DFT results

Calculations on Ir₇Al₃ in C2/m, No. 12 ((010)-plane biaxial strain: -1%) with PET-OMat-S (machine-learned potential) yield an energy relative to the unstrained cell of 3.130 meV/atom and a mean in-plane stress, positive in tension of -3.647 GPa.
Calculations on Ba6MoWO12 in R-3 (-2% biaxial strain in the (10-10) plane) with PET-MAD-S 1.6 (machine-learned potential) yield an energy relative to the unstrained cell of 5.855 meV/atom and a mean in-plane stress, positive in tension of -2.543 GPa.